crystal  symmetry  system  method  remark  result
wurtzite AlN(0001) capacitor with Mo-terminated MoN(0001) electrodes under short-circuit boundary conditions  -  8 cation planes thick, NiAs-type MoN strained to fit the film, abrupt single-domain model  TASK on r2SCAN+rVV10 geometries  not checked against measurements  out-of-plane electric field in the film (negative if it opposes the polarization) 3.8 MV/cm
Te–Ir pair (neutral atoms, isolated)  -  lowest electronic state found, the interaction energy over the bare nuclei's repulsion  scalar-relativistic r2SCAN  not checked against measurements  screening function (0.4 Å apart) 0.0597; screening function (0.45 Å apart) 0.0467; screening function (0.5 Å apart) 0.0373; screening function (0.6 Å apart) 0.0249; screening function (0.7 Å apart) 0.0167; screening function (0.8 Å apart) 0.0113
formation of Al(N(CH3)2)* and Br* from Al(N(CH3)2)Br* on the Al-terminated (110) facet of Al3Ta  -  -  optB88-vdW//rev-vdW-DF2  the same calculation in rev-vdW-DF2 missed its lab check; the top lies below the separated reactants or products  activation barrier from the adsorbed reactant 0.64 eV
amorphous GaZnO_x (Ga/Zn = 2/1)  -  Ga atom (bonded to 4 O at 1.84 to 1.90 Å), defect-free, quenched sample 1  r2SCAN with semicore states  such values missed their lab check; a learned potential made the glass  quadrupole coupling C_Q of ⁷¹Ga 17.8 MHz
cubic diamond (C)  -  F substitutional, charge -2, spin 1/2, about Cs symmetry, nucleus: C with 4 C at 1.48 to 1.56 Å, 1.48 Å from the atom with the most spin, mean of 2 alike  DD-PBE0 on HSE06 geometries  -  isotropic ¹³C hyperfine coupling a -20.3 MHz; axial ¹³C hyperfine coupling b (A∥ = a + 2b) 1.00 MHz; net spin on the atom (in its Voronoi cell) -0.005 electrons
anatase TiO2 with 2 Gd for Ti and 1 O vacancy in 16 formula units  -  lowest arrangement found, stress-free, space group P1  DD-PBE0 on r2SCAN+rVV10 geometries  not checked against measurements; the anatase cell is probably only metastable; 4f levels left out  theoretical band gap 3.75 eV
Σ99 (557)[1-10] symmetric tilt grain boundary in fcc Rh  -  -  LAK + Landauer transport  the same calculation in r2SCAN missed its lab check  specific resistance 0.320 fΩ m²; mean electron reflection probability 42.0 %; Landauer conductance per area 1.311 ×10¹⁵ S/m²
amorphous InZnO_x (In/Zn = 1/1)  -  In atom (bonded to 6 O; to 5 O without the defect; 3.50 Å from the defect) at interstitial H (charge -1; as H on metal; nearest metals In at 1.8 Å, Zn at 2.3 Å, Zn at 2.6 Å, Zn at 2.7 Å and In at 3.2 Å)  r²SCAN  such values missed their lab check, which had only other elements; a learned potential made the glass; usually not the lowest form at this charge  quadrupole coupling C_Q of ¹¹⁵In -301 MHz; field-gradient asymmetry η 0.10
bare Ru(0001)  -  reaction [C4H7O]* + HfCp(NMe2)3 → NMe2* + [C4H7O]Hf(C5H5)(NMe2)2* (HfCp(NMe2)3 = (cyclopentadienyl)tris(dimethylamido)hafnium) at a full inhibitor layer of butanal (bound by butanal → C4H7O* + ½ H2; 3.8 per nm²), less one molecule per cell,, 1.57 nm² cell  rev-vdW-DF2//r2SCAN+rVV10  not checked against measurements; from a constrained structure, not a true saddle  transition-state energy (relative to the separated reactants) 0.29 eV; activation barrier (from the adsorbed state) 1.03 eV
H added to a threefold-coordinated C atom (bonded to three Si) near the interface of SiO2 with the polar surfaces of 4H-SiC  -  1.0 Å into the 4H-SiC from interface 2, the C face, (000-1), of 4H-SiC against SiO2  r²SCAN  one site in one model; a lower structure may be missing; the same calculation in HSE06 missed its lab check  binding energy (positive if bound) relative to a free H atom (charge 0 before and after) 4.41 eV; binding energy (positive if bound) relative to a free H atom (Fermi level at the VBM of 4H-SiC) 4.41 eV; binding energy (positive if bound) relative to a free H atom (Fermi level at mid-gap of 4H-SiC) 4.41 eV; binding energy (positive if bound) relative to a free H atom (Fermi level at the CBM of 4H-SiC) 3.18 eV
Si(100)-(2×1), with one OH and one H on each dimer, and every OH on the same side of the row  -  N atom (in C12H33HfN4; bonded to H, 2 C and Hf) of reacted Hf(NEtMe)4 (turned into C12H33HfN4 (with H from the slab, on O)), coverage 0.42 per nm²  PBEsol ΔSCF on r2SCAN+rVV10 geometries  its lab check passed, but had no case like this; other products may be lower  core-level N 1s binding energy (from the vacuum level of the adsorbate-free surface, calibrated to one measured line) 404.43 eV
capacitor at V = 0 (film: wurtzite GaN (0001), both electrodes: CoSi2 (111) with Si termination)  -  8 cation planes thick, fluorite-type CoSi2 strained to fit the film, abrupt single-domain model, at the interface that the polarization points away from  r2SCAN+rVV10  not checked against measurements; an electrode reconstructed  areal density of contacts from the film's N to the electrode's Si 8.6 per nm²; shortest length of contacts from the film's N to the electrode's Si 1.83 Å; mean length of contacts from the film's N to the electrode's Si 1.84 Å; areal density of contacts from the film's N to the electrode's Co 2.9 per nm²; shortest length of contacts from the film's N to the electrode's Co 2.03 Å; mean length of contacts from the film's N to the electrode's Co 2.03 Å
monoclinic HfO2  P21/c  La on Hf's site next to interstitial H, net spin 2 μB at charge +2 and 1 μB at charge +1  HISS  the same atoms are lower as another defect; the host also self-traps holes; from an extrapolated curve; such barriers missed their lab check, and real ones can be far lower  classical capture barrier from the configuration-coordinate curves (hole capture at charge +1) 0.07 eV; Marcus capture barrier (hole capture at charge +1) 0.07 eV
dissociative attachment of an electron to an isolated Ni(C3H5) molecule to give the allyl anion and atomic nickel  -  -  ωB97M-V//ωB97X-D3(BJ)  not checked against measurements  thermochemical threshold energy at 0 K 1.52 eV
interstitial H in a TiN(001)/m-HfO2(010)/TiN(001) stack  -  4.2 Å from the electrode's outer plane at interface 1, in the monoclinic HfO2, 9.4×10¹³ per cm²  LAK  one site in one model; includes another atom's leaving its site  number of Bader electrons that the electrode gains from the defect -0.43; Bader charge of the H atom -0.60 e
amorphous 2:2:1 indium-gallium-zinc oxide  -  O atom (bonded to 1 In and 2 Ga; 3.15 Å from the defect) at interstitial H (charge -1; as a hydroxyl; nearest metals Zn at 2.3 Å, Ga at 2.4 Å, Ga at 2.4 Å, In at 2.8 Å and In at 2.9 Å)  r²SCAN  such values missed their lab check; a learned potential made the glass; it may ionize in a larger cell; metals trap two of the electrons, and in HSE06 such forms are almost never as stable as charge +1  quadrupole coupling C_Q of ¹⁷O 5.48 MHz; field-gradient asymmetry η 0.23